{"formula": "Mg1 Ni2 Zr1", "case": "(010) film, about 10 Å thick (on the ordered crystal's own axes), with In for the outermost Mg", "xc": "DFT-LDA", "electron work function [eV]": 4.31}
{"formula": "L12 TiIr₃ (111) surface", "case": "4.4 Å film", "xc": "DFT (PBEsol)", "electron work function [eV]": 4.86}
{"formula": "La5RuSn2", "sg": "Pbam", "case": "(010) surface, 6.2 Å film", "xc": "HSE12s", "electron work function [eV]": 2.84}
{"formula": "Ba2 Cd1 (110) surface", "sg": "I4/mmm", "case": "17.8 Å film", "xc": "HSE06 hybrid DFT", "electron work function [eV]": 2.51}